DFT results

Compound	Symmetry	Theory	Bulk modulus [GPa]
Pt5Ni5Co2	C2/m	r²SCAN	232
rock-salt erbium phosphide	-	r²SCAN	95
Pt2MgScSr	I-4m2	r²SCAN	82
BaNiSi	Cmce	r²SCAN	59
Fe2Nb4N	Fd-3m	r²SCAN	211
Al2FeMn	I4/mmm	r²SCAN	119
Ni7Co2	P-31m	r²SCAN	223
Ti2ON2	P1	r²SCAN	228
Mg3CoPd2In3	P-62m	r²SCAN	81
Bi3SbO7	P-1	r²SCAN	83
neptunium pentoxide (Np2O5)	C2/c	r²SCAN	110
CrGaS3	Pnma	r²SCAN	43
C13H12O3	P21	r2SCAN+rVV10	12
Al4PtGe	P4/mmm	r²SCAN	106
MoScC2	P63/mmc	r²SCAN	255
Sc3CuAu2In3	P-62m	r²SCAN	102
Zr6C2N	P42/mnm	r²SCAN	168
ordered VFeCoGa0.5Al0.5	P-4m2	r²SCAN	182
tin(II) chloride phosphate (Sn2(PO4)Cl)	Ama2	r²SCAN	34
ZnCo3Sc4	P4/mmm	r²SCAN	92
NP-SnPtLa	-	r²SCAN	99
ordered Hg0.5Cd0.25Zn0.25S	I-42m	r²SCAN	64
AlPd3Ca2	R-3m	r²SCAN	93
Zr2Sr3O7	I4/mmm	r²SCAN	140
ScLa3S6	Pnnm	r²SCAN	76
Ca4Sr8Ba	I4/m	r²SCAN	14
Zr3Sc2MgN6	C2/m	r²SCAN	223
AlFeZr4	P4/mcc	r²SCAN	105
AlScY2S6	R3	r²SCAN	79
PtRb2S2	Immm	r2SCAN+rVV10	41
CdAg2SiTe4	I-42m	r2SCAN+rVV10	48
ordered CaIn0.5Ga0.5N	P4mm	r²SCAN	80